First-principles data

When trigonal HgS4Zn3(11-20) (No. 156) (3.9 Å thick) is calculated with HSE06, the mean distance to the nearest neighbour is 2.281 Å, the distance between the film's outermost nuclei is 2.671 Å and the shortest distance between two atoms is 2.254 Å.

We ran r²SCAN on orthorhombic AuLaZn2(0 0 1) (No. 63) (13.5 Å thick) and found that its mean distance to the nearest neighbour is 2.717 Å, its distance between the film's outermost nuclei is 12.49 Å and its shortest distance between two atoms is 2.512 Å.

We ran r²SCAN on the (311) surface of IrSn2 (Fm-3m) (9.6 Å film) and found that its mean distance to the nearest neighbour is 2.676 Å, its distance between the film's outermost nuclei is 8.571 Å and its shortest distance between two atoms is 2.611 Å.

We ran r²SCAN on the (11-20) surface of LaRh2CoGa4 (R-3m) (8.3 Å film) and found that its mean distance to the nearest neighbour is 2.531 Å, its distance between the film's outermost nuclei is 6.517 Å and its shortest distance between two atoms is 2.354 Å.

When monoclinic IrO5Ti2(1 0 0) (No. 12) (9.6 Å thick) is calculated with r²SCAN, the mean distance to the nearest neighbour is 1.882 Å, the distance between the film's outermost nuclei is 8.334 Å and the shortest distance between two atoms is 1.721 Å.

When tetragonal HfZn8(1 0 0) (No. 139) (8.3 Å thick) is calculated with r²SCAN, the mean distance to the nearest neighbour is 2.569 Å, the distance between the film's outermost nuclei is 7.034 Å and the shortest distance between two atoms is 2.497 Å.

When a (110) film of Cd2ZnSe3 (about 8 Å thick ({21-30} on the underlying hexagonal axes), with Te for the outermost Se) is calculated with PBEsol, the mean distance to the nearest neighbour is 2.502 Å, the height between the outermost atoms is 8.022 Å and the distance from a replaced site to the nearest atom of the rest of the film is 2.612 Å.

When tetragonal CTiV(1 1 0) (No. 122) (4.8 Å thick) is calculated with r²SCAN, the mean distance to the nearest neighbour is 2.007 Å, the distance between the film's outermost nuclei is 4.069 Å and the shortest distance between two atoms is 1.961 Å.

We ran r2SCAN+D3(BJ) on a sheet of TaNiTe2 (Pmna) (2 layers) and found that its mean distance to the nearest neighbour is 2.557 Å, its height between the outermost atoms is 11.97 Å and its mean spacing of the layers is 7.319 Å.

We ran r²SCAN on rhombohedral Co2Ni2Pt(10-11) (No. 166) (4.4 Å thick) and found that its mean distance to the nearest neighbour is 2.378 Å, its distance between the film's outermost nuclei is 3.975 Å and its shortest distance between two atoms is 2.314 Å.

When tetragonal CaSc4Zn5(1 1 0) (No. 123) (4.7 Å thick) is calculated with r²SCAN, the mean distance to the nearest neighbour is 2.787 Å, the distance between the film's outermost nuclei is 3.112 Å and the shortest distance between two atoms is 2.676 Å.

We ran HSE06 on orthorhombic Al5AsP2Sb2(1 0 0) (No. 44) (6.1 Å thick) and found that its mean distance to the nearest neighbour is 2.428 Å, its distance between the film's outermost nuclei is 4.793 Å and its shortest distance between two atoms is 2.323 Å.

We ran r2SCAN+rVV10 on a 2D sheet of monoclinic SeTe3W2 (No. 11) (2L) and found that its mean distance to the nearest neighbour is 2.632 Å, its height between the outermost atoms is 10.64 Å and its mean spacing of the layers is 6.989 Å.

When tetragonal CoRhScSi2(1 0 0) (No. 119) (3.8 Å thick) is calculated with r²SCAN, the mean distance to the nearest neighbour is 2.332 Å, the distance between the film's outermost nuclei is 3.147 Å and the shortest distance between two atoms is 2.215 Å.

We ran r²SCAN on tetragonal BaNi2SbSn(1 0 0) (No. 129) (6.8 Å thick) and found that its mean distance to the nearest neighbour is 2.703 Å, its distance between the film's outermost nuclei is 5.037 Å and its shortest distance between two atoms is 2.457 Å.

When monoclinic Ba2InPt2(0 1 0) (No. 15) (9.3 Å thick) is calculated with r²SCAN, the mean distance to the nearest neighbour is 2.839 Å, the distance between the film's outermost nuclei is 8.206 Å and the shortest distance between two atoms is 2.631 Å.